Compound	Symmetry	Functional	Energy separation between the two highest valence bands [eV]
CsRhPbH6	P3m1	DFT (r2SCAN)	0.88
Cd2PdCl8	C2/m	r²SCAN+rVV10	0.01
HoAgS2	P41212	DFT (r2SCAN)	0.00
C10H22N4O10	C2	r²SCAN+rVV10	0.13
silicon ditelluride	P21/c	r²SCAN+rVV10	0.12
lutetium oxysulfate	C2/c	DFT (r2SCAN)	0.00
ScGaAl2S6	C2/c	DFT (r2SCAN)	0.21
C9H12N2O	P21	r²SCAN+rVV10	0.00
SrSc2Te4	Pnma	r²SCAN+rVV10	0.10
NdErO2(CN2)	P3m1	DFT (r2SCAN)	0.00
AcBeGeH	P3m1	DFT (r2SCAN)	0.00
TlAgZnF6	P-31c	DFT (r2SCAN)	0.00